At the DFT-r2SCAN level, Fe5Ga2Mn5 [C2/m] shows a resistivity times mean free path along worst axis of 22.9 ×10⁻¹⁶ Ω m² and a spin polarisation of current of 67 %.